Formula  Case  Theory  Remark  ε∞,aa  High-frequency dielectric constant along b  ε^∞_cc
perovskite SrTiO3  (110) film at +1% biaxial strain, space group Cc, pseudocubic axes a ≤ b  PBEsol on r2SCAN+rVV10 geometries  this method missed its lab check; its symmetry isn't settled  6.20  6.20  5.90
oxygen-deficient Mg-doped rutile TiO2 (1 Ti-site Mg and 1 O vacancy in 8 f.u.)  most stable structure found, P1 symmetry, (110) film epitaxially constrained to MoO2, axes referred to ideal rutile with a ≤ b  PBEsol  the same calculation in PBEsol on the r2SCAN+rVV10 structure missed its lab check; for one orientation of the dopants  5.47  5.45  6.55
Ruddlesden-Popper Ba3Zr2O7  (001) film at -2% biaxial strain, space group Ccce, the ideal Ruddlesden-Popper cell's axes a ≤ b  PBEsol on r2SCAN+rVV10 geometries  this method missed its lab check  4.70  4.70  4.71
perovskite BaTiO3  (001) film clamped to the lattice of SrMoO3, space group Cm, pseudocubic axes a ≤ b  LDA  the same calculation in PBEsol on the r2SCAN+rVV10 structure missed its lab check  6.50  6.50  6.00
CaTiO3 (perovskite)  (001) film pseudomorphic on LaNiO3, P21/m phase, pseudocubic notation with a ≤ b  PBEsol  the same calculation in PBEsol on the r2SCAN+rVV10 structure missed its lab check; its symmetry isn't settled  6.28  6.28  6.27
Si-substituted anatase TiO2 (1 Si on Ti sites per 8 formula units)  (001)-oriented film under +2% biaxial strain, space group P-42m, axes of the ideal anatase cell with a ≤ b  LDA  the same calculation in PBEsol on the r2SCAN+rVV10 structure missed its lab check  6.46  6.46  6.14
Hf-substituted anatase TiO2 (5 Hf on Ti sites per 8 formula units)  one SQS supercell relaxed to zero stress, P2 symmetry, parent anatase axes, a ≤ b  PBEsol on r2SCAN+rVV10 geometries  this method missed its lab check  5.07  5.07  4.75
rutile-based superlattice of TiO2 and HfO2 layered parallel to the (001) plane  1 and 1 cation planes in turn, stress-free, space group Cmm2, the ideal rutile cell's axes a ≤ b  PBEsol  the same calculation in PBEsol on the r2SCAN+rVV10 structure missed its lab check; its symmetry isn't settled  5.57  5.57  5.88
F-doped anatase TiO2 with 4 F substituting for O and 1 titanium vacancy per 8 formula units  minimum-energy configuration among those examined, symmetry P2, at zero applied stress, ideal anatase axes ordered a ≤ b  LDA  the same calculation in PBEsol on the r2SCAN+rVV10 structure missed its lab check  5.50  5.50  5.19
Ruddlesden-Popper Sr3Ti2O7 with Ti-site Zr substitution (x = 1/2 per formula unit)  stress-free, space group C2, the ideal Ruddlesden-Popper cell's axes a ≤ b  PBEsol on r2SCAN+rVV10 geometries  this method missed its lab check  5.20  5.20  5.02
MgO (rock salt)  stress-free, space group Fm-3m, pseudocubic axes a ≤ b ≤ c  r2SCAN+rVV10  not checked against measurements; from finite fields, so perhaps 2-3% low  2.91  2.91  2.91
Ruddlesden-Popper Sr3Ti2O7 with 2 Al for Ti and 1 O vacancy in 2 formula units  lowest arrangement found, stress-free, space group Cmmm, the ideal Ruddlesden-Popper cell's axes a ≤ b  PBEsol on r2SCAN+rVV10 geometries  this method missed its lab check  4.44  4.44  4.52
Ruddlesden-Popper Sr3Ti2O7 with Sr-site Pb substitution (x = 2/2 per formula unit)  lowest arrangement found, stress-free, space group P-1, the ideal Ruddlesden-Popper cell's axes a ≤ b  PBEsol  the same calculation in PBEsol on the r2SCAN+rVV10 structure missed its lab check  6.42  6.22  6.11
rutile-based superlattice of TiO2 and GeO2 layered parallel to the (100) plane  alternating 5 and 1 cation planes, zero stress, space group P2/m, ideal rutile axes  PBEsol  the same calculation in PBEsol on the r2SCAN+rVV10 structure missed its lab check  6.62  6.69  8.19
Ruddlesden-Popper Ca3Zr2O7  (001) film at +2% biaxial strain, space group Cmc21, the ideal Ruddlesden-Popper cell's axes a ≤ b  LDA  the same calculation in PBEsol on the r2SCAN+rVV10 structure missed its lab check  4.42  4.42  4.27
Ruddlesden-Popper-type Sr2TiO4  (001) thin film, -1% in-plane biaxial strain, I4/mmm, ideal Ruddlesden-Popper setting with a ≤ b  PBEsol on r2SCAN+rVV10 geometries  this method missed its lab check  5.17  5.17  4.80
SrTiO3 (perovskite, 4 f.u. cell, 3 Ba in place of Sr)  lowest arrangement found, (001) film at +2% biaxial strain, space group Pmm2, pseudocubic axes a ≤ b  PBEsol  the same calculation in PBEsol on the r2SCAN+rVV10 structure missed its lab check; for one orientation of the dopants  5.59  5.59  6.15
rutile TiO2  (110) film strained 50% of the way to the lattice of RuO2, space group Cmm2, the ideal rutile cell's axes a ≤ b  LDA  the same calculation in PBEsol on the r2SCAN+rVV10 structure missed its lab check  7.68  7.68  8.83
Ruddlesden-Popper Sr3Ti2O7 with 2 La for Sr and 2 Al for Ti in 2 formula units  lowest arrangement found, stress-free, space group Cmcm, the ideal Ruddlesden-Popper cell's axes a ≤ b  LDA  the same calculation in PBEsol on the r2SCAN+rVV10 structure missed its lab check  4.86  4.86  4.69
Ruddlesden-Popper Sr5Ti4O13  (001) film at -2% biaxial strain, space group Ccce, the ideal Ruddlesden-Popper cell's axes a ≤ b  LDA  the same calculation in PBEsol on the r2SCAN+rVV10 structure missed its lab check  5.94  5.94  5.63
rutile-type TiO2 with 2 Al and 2 Sb substituted on the Ti sublattice per 8-formula-unit cell  lowest arrangement found, stress-free, space group Cmmm, the ideal rutile cell's axes a ≤ b  PBEsol on r2SCAN+rVV10 geometries  this method missed its lab check  5.15  5.15  6.33
SrTiO3 (perovskite, 8 f.u. cell, 4 Ca in place of Sr)  one quasi-random cell, (110) film clamped to the lattice of SrRuO3, space group Pm, pseudocubic axes a ≤ b  LDA  the same calculation in PBEsol on the r2SCAN+rVV10 structure missed its lab check; functionals give different space groups; for one orientation of the dopants  6.13  5.70  6.13
Zr-doped rutile TiO2 (1 Zr replacing Ti in 8 formula units)  fully strained epitaxial (110) film on IrO2, monoclinic Cm phase, ideal rutile axes, a ≤ b  PBEsol  the same calculation in PBEsol on the r2SCAN+rVV10 structure missed its lab check; for one orientation of the dopants; its symmetry isn't settled  7.13  7.13  7.45
SrTiO3 perovskite (2 Sc_Ti + 1 O vacancy per 8 f.u.)  lowest-energy config. found, stress = 0, SG P1, pseudocubic a ≤ b ≤ c  PBEsol on r2SCAN+rVV10 geometries  this method missed its lab check  5.42  5.48  5.20